Computed values

1. hydroxylated monoclinic HfO2(-111), with 2.3 terminal OH and 2.3 bridging OH per nm², Hf atom (in C7H12HfNO; bonded to O, N and 5 C, and to 2 O of the surface) of the adsorbed product of the step O-Hf(C5H5)(NMe2)2* + H2O → O-Hf(C5H5)(NMe2)(OH)* + HNMe2 (earlier: HfCp(NMe2)3 binds at O-H and loses NMe2 as HNMe2), coverage 0.76 per nm²: r2SCAN on r2SCAN+rVV10 geometries (remark: the product may have lower forms) Bader charge of Hf (ground state) 2.40 e, Bader charge of Hf (with the core hole, counting its charge) 2.42 e, adsorbate's gain of Bader electrons with the core hole (which overstates the charge transfer) 0.38